AlMe2Cl adsorbed on bare α-quartz SiO2(0001), closed by siloxane bridges, coverage 0.70 per nm², intact
functional: RPBE-D3//r2SCAN+rVV10
remark: not checked against measurements; counts from the monomer, though the vapour can be largely dimers
E_slab+ads − E_slab − E_ads,free: -0.46 eV